First-principles data

| Formula | Space group | Case | Method | Volume [Å³/atom] |
|---|---|---|---|---|
| orthorhombic ZrPdSi | Pnma | under biaxial strain of +3% in the (001) plane | DFT (r2SCAN) | 17.1 |
| tetragonal SmNiSi | I41md | - | HISS | 18.7 |
| SrCaPt6Al4 | P6/mmm | - | HISS | 17.8 |
| Zn8Si | I4/mmm | - | PET-OMAD-S (machine-learned potential) | 14.3 |
| NbW2AgAl5 | C2 | +1% biaxial strain in the (100) plane | DFT (r2SCAN) | 16.1 |
| monoclinic Ba3Ga4Ge2 | C2/m | under biaxial strain of -1.5% in the (001) plane | MACE-MPA-0 (machine-learned potential) | 27.6 |
| triclinic ZnIn3AsTe4 | P1 | P1 configuration, 50% heteroatomic pairs | DFT (r2SCAN) | 33.0 |
| triclinic WTa2 | P-1 | - | PET-MAD-S 1.6 (machine-learned potential) | 17.2 |